First-principles data

Crystal	System	Functional	Remark	Standard deviation of the initial-state O 1s core-level shift across atoms [eV]	Minimum initial-state O 1s binding energy shift relative to the mean [eV]	Maximum initial-state O 1s binding-energy shift relative to the mean over these atoms [eV]
amorphous Ga-Zn oxide (Ga:Zn = 1:1)	90 O atoms, defect-free, quenched sample 6	r²SCAN	not checked against measurements; a learned potential made the glass	0.39	-0.83	1.06
In-Ga-Zn oxide (amorphous, 1:4:1 metal atomic ratio)	102 O atoms, pristine structure from quench run 7	r²SCAN	not checked against measurements; a learned potential made the glass	0.39	-0.88	1.22